According to PBEsol, tetragonal WSO6 in #123 has an electronic density of states near the Fermi level (within about 0.2 eV) of 0.452 states/eV per atom.

According to r2SCAN, trigonal YLaAl2O6 in #164 has a formation energy of -3.47 eV atom⁻¹.

When RbCu4S3 (P4/mmm) is measured, a = 3.928, c = 9.43 Å (KCu4S3 type, single crystal, X-ray diffraction) and the density is 4.975 g/cm³ (tetragonal, X-ray density). According to PBE, tetragonal RbCu4S3 in #123 has an a-axis length of 3.951 Å, a lattice constant c of 9.557 Å, a density ρ of 4.851 g/cm^3, an average nearest-neighbor distance of 2.484 Å, a minimum first-shell coordination distance d_min of Rb of 3.483 Å and a largest Rb–ligand distance in the first coordination shell of 3.951 Å.

According to PBEsol, rhombohedral Cd2GeSiO6 in #146 ([0001] axis strained uniaxially by +2.4%) has a V/N of 11.0 Å³ per atom.